reaction Mo((CH3)3CN)2(N(CH3)2)2* → Mo((CH3)3CN)2(CH3NCH2)(N(CH3)2)* + H* on Mo(110) by rev-vdW-DF2 (remark: this method missed its lab check) => forward activation barrier from the adsorbed reactant 0.42 eV, transition-state energy relative to the gas-phase reactant -4.26 eV
the reaction chain-C6* → 2 CCC* on Si-terminated C54-TiSi2(111), chain-C6: a chain of bare carbon atoms by optB88-vdW//rev-vdW-DF2 (remark: the same calculation in rev-vdW-DF2 missed its lab check; the surface itself rearranges; a much lower path may exist) => forward activation barrier from the adsorbed reactant 1.73 eV
the reaction CH3CHCH2N(CH3)CH3* → CH3CHCHN(CH3)CH3* + H* on Al-terminated θ-CuAl2(001) by optB88-vdW//rev-vdW-DF2 (remark: the same calculation in rev-vdW-DF2 missed its lab check) => forward activation barrier from the adsorbed reactant 1.37 eV
the reaction Al(C2H5)I2* → Al(C2H5)I* + I* on Al-terminated Al3Ta(110) by RPBE//rev-vdW-DF2 => forward activation barrier from the adsorbed reactant 0.21 eV, transition-state energy relative to the gas-phase reactant -0.91 eV